lithium metaantimonate [R-3c, No. 167], (11-20) face, t_film = 5.2 Å by HISS => electron affinity χ 4.9 eV
BaYCuSe3 [P21/m], (010) surface, 4.1 Å film by DFT-r2SCAN => electron affinity χ 2.6 eV
BrDyS [Pmmn, No. 59], ultrathin sheet, 2-layer-thick film by r²SCAN+D3(BJ) => electron affinity χ 6.0 eV
As4GeSnZn2 [I-4, No. 82], (100) face, t_film = 11.5 Å by HSEsol => electron affinity χ 4.5 eV
ZnGePAs [Cc], (010) surface, 7.8 Å film by WC => electron affinity χ 4.6 eV
dilithium peroxide [Pnma, No. 62], (001) face, t_film = 12.3 Å by r²SCAN+rVV10 => electron affinity χ 2.1 eV
Pb3Se5Sn2, (010)-oriented film, thickness ≈ 9 Å, indexed as {100} in the underlying cubic cell, Ge substituted for the outermost Sn by DFT (LDA) => electron affinity χ 4.2 eV
cadmium hexafluorozirconate [Fm-3m, No. 225], (001) face, t_film = 16.9 Å by GAM => electron affinity χ 4.0 eV